Simulation summary

r²SCAN gives Sr6GaRu2O12 in C2/m a square root of the per-axis mean-square displacement (MSD) of Sr at 0 K of 0.040 Å, a square root of the per-axis mean-square displacement (MSD) of Ga at 0 K of 0.035 Å, a square root of the per-axis mean-square displacement (MSD) of Ru at 0 K of 0.029 Å and a square root of the per-axis mean-square displacement (MSD) of O at 0 K of 0.061 Å.
r²SCAN gives Al2CO in P-4m2 a square root of the per-axis mean-square displacement (MSD) of Al at 0 K of 0.045 Å, a square root of the per-axis mean-square displacement (MSD) of C at 0 K of 0.051 Å and a square root of the per-axis mean-square displacement (MSD) of O at 0 K of 0.052 Å.
r²SCAN+rVV10 predicts that ScAgPo2 in P-3m1 has a square root of the per-axis mean-square displacement (MSD) of Sc at 0 K of 0.053 Å, a square root of the per-axis mean-square displacement (MSD) of Ag at 0 K of 0.054 Å and a square root of the per-axis mean-square displacement (MSD) of Po at 0 K of 0.036 Å.
r²SCAN predicts that MgZrRhAl in F-43m has a square root of the per-axis mean-square displacement (MSD) of Mg at 0 K of 0.055 Å, a square root of the per-axis mean-square displacement (MSD) of Zr at 0 K of 0.035 Å, a square root of the per-axis mean-square displacement (MSD) of Rh at 0 K of 0.037 Å and a square root of the per-axis mean-square displacement (MSD) of Al at 0 K of 0.051 Å.
r²SCAN predicts that orthorhombic NdOF in No. 62 has a square root of the per-axis mean-square displacement (MSD) of Nd at 0 K of 0.032 Å, a square root of the per-axis mean-square displacement (MSD) of O at 0 K of 0.054 Å and a square root of the per-axis mean-square displacement (MSD) of F at 0 K of 0.068 Å.
r²SCAN gives orthorhombic BaZnO2 in No. 63 a square root of the per-axis mean-square displacement (MSD) of Ba at 0 K of 0.037 Å, a square root of the per-axis mean-square displacement (MSD) of Zn at 0 K of 0.041 Å and a square root of the per-axis mean-square displacement (MSD) of O at 0 K of 0.062 Å.
r²SCAN+U predicts that Bi5Fe2O12 in C2/m has a square root of the per-axis mean-square displacement (MSD) of Bi at 0 K of 0.031 Å, a square root of the per-axis mean-square displacement (MSD) of Fe at 0 K of 0.040 Å and a square root of the per-axis mean-square displacement (MSD) of O at 0 K of 0.061 Å.
r²SCAN gives monoclinic BaAs2O6 in No. 15 a square root of the per-axis mean-square displacement (MSD) of Ba at 0 K of 0.038 Å, a square root of the per-axis mean-square displacement (MSD) of As at 0 K of 0.036 Å and a square root of the per-axis mean-square displacement (MSD) of O at 0 K of 0.057 Å.
r²SCAN gives triclinic Ba2WN3 in No. 2 a square root of the per-axis mean-square displacement (MSD) of Ba at 0 K of 0.039 Å, a square root of the per-axis mean-square displacement (MSD) of W at 0 K of 0.029 Å and a square root of the per-axis mean-square displacement (MSD) of N at 0 K of 0.064 Å.
r²SCAN+rVV10 predicts that rhombohedral Ba8Te4Se3S in No. 166 has a square root of the per-axis mean-square displacement (MSD) of Ba at 0 K of 0.041 Å, a square root of the per-axis mean-square displacement (MSD) of Te at 0 K of 0.042 Å, a square root of the per-axis mean-square displacement (MSD) of Se at 0 K of 0.047 Å and a square root of the per-axis mean-square displacement (MSD) of S at 0 K of 0.060 Å.
r²SCAN predicts that monoclinic CuInZrS3 in No. 11 has a square root of the per-axis mean-square displacement (MSD) of Cu at 0 K of 0.051 Å, a square root of the per-axis mean-square displacement (MSD) of In at 0 K of 0.062 Å, a square root of the per-axis mean-square displacement (MSD) of Zr at 0 K of 0.040 Å and a square root of the per-axis mean-square displacement (MSD) of S at 0 K of 0.052 Å.
r²SCAN predicts that monoclinic Cu2In2SiS6 in No. 9 has a square root of the per-axis mean-square displacement (MSD) of Cu at 0 K of 0.059 Å, a square root of the per-axis mean-square displacement (MSD) of In at 0 K of 0.043 Å, a square root of the per-axis mean-square displacement (MSD) of Si at 0 K of 0.047 Å and a square root of the per-axis mean-square displacement (MSD) of S at 0 K of 0.053 Å.